{"compound": "In2AlP3", "space_group": "I-4m2, No. 119", "method": "PBE", "hole eff. mass (directional harmonic avg.) [m_0]": 0.202, "Hill-averaged shear modulus GH [GPa]": 35.72, "Young's modulus (Voigt–Reuss–Hill average) [GPa]": 90.98, "elastic stiffness c11 [GPa]": 122.8, "elastic stiffness c12 [GPa]": 28.04}
{"compound": "Pb3HgSeTe3", "space_group": "R3m, No. 160", "method": "PBEsol", "remark": "doubtful", "hole eff. mass (directional harmonic avg.) [m_0]": 0.174}
{"compound": "GeSi5N8", "space_group": "I-4", "system": "+3% biaxial strain in the (100) plane", "method": "r2SCAN", "remark": "doubtful", "hole eff. mass (directional harmonic avg.) [m_0]": 1.371}
{"compound": "Ge3Pb5O8", "space_group": "Imm2, No. 44", "method": "PBEsol", "hole eff. mass (directional harmonic avg.) [m_0]": 2.170}
{"compound": "GaAlN2", "space_group": "Cm, No. 8", "system": "+0.5% [010] uniaxial strain", "method": "PBEsol", "hole eff. mass (directional harmonic avg.) [m_0]": 0.603, "strain energy Es [meV per atom]": 0.240, "tension-positive uniaxial stress [GPa]": 1.506}
{"compound": "Li2AgCl3", "space_group": "Immm, No. 71", "system": "+2.4% biaxial strain parallel to (100), zero out-of-plane strain", "method": "PW91", "remark": "doubtful", "hole eff. mass (directional harmonic avg.) [m_0]": 1.376}
{"compound": "perovskite KZnF3", "system": "-0.75% [001] uniaxial strain", "method": "rSCAN", "remark": "doubtful", "hole eff. mass (directional harmonic avg.) [m_0]": 1.157}
{"compound": "InGaAl8Sb10", "space_group": "Cm, No. 8", "method": "PBE", "hole eff. mass (directional harmonic avg.) [m_0]": 0.134}